First-principles data

Formula & Space group & System & Method & Remark & Highest stable charge [e] \\
\hline
monoclinic zirconia & - & La atom occupying a Zr lattice site ($\mathrm{La_{Zr}}$) & HSE06 hybrid DFT & the host may rearrange around La_Zr(+2); shallow levels aren't counted & 2 \\
monoclinic HfO2 & P21/c & C on O's site next to Nb on Hf's site & HSE06 hybrid DFT & C_O–Nb_Hf(+7) may not be converged; shallow levels aren't counted & 7 \\